## rutile GeO2 (space group P42/mnm), Zn on Ge's site, charge -1, spin 1/2, about D2h symmetry, nucleus: Ge with 6 O at 1.87 to 1.91 Å, 5.32 Å from the atom with the most spin, mean of 4 alike
r2SCAN on HSE06 geometries results
remark: the isotropic part lacks core polarization
isotropic component of the germanium-73 hyperfine tensor: 0.94 MHz
⁷³Ge axial hyperfine parameter b (defined by A∥ = a + 2b): -0.03 MHz

## Ge, S substitutional adjacent to a Si substitutional (S(Ge)–Si(Ge)), at the measured lattice, charge +1, spin 1/2, about Cs symmetry, nucleus: Ge with 4 Ge at 2.44 to 2.45 Å, 3.92 Å from the atom with the most spin
r2SCAN on HSE06 geometries results
remark: the isotropic part lacks core polarization
isotropic component of the germanium-73 hyperfine tensor: -19.1 MHz
⁷³Ge axial hyperfine parameter b (defined by A∥ = a + 2b): -1.65 MHz

## zinc-blende SiGe (space group F-43m, No. 216), Mn in an interstitial position (Mn(i)), an ordered alloy, charge +2, spin 5/2, about Td symmetry, nucleus: Ge with 4 Si at 2.40 to 2.47 Å and 1 Mn at 2.83 Å, 2.83 Å from the atom with the most spin, mean of 6 alike
DD-PBE0 on HSE06 geometries results
remark: the isotropic part lacks core polarization
isotropic component of the germanium-73 hyperfine tensor: -1.81 MHz
⁷³Ge axial hyperfine parameter b (defined by A∥ = a + 2b): -0.58 MHz